compound  symmetry  case  functional  computed band gap [eV]
La2AlSi  Pmc21  (010) surface, 12.1 Å film  HISS+SOC  0.00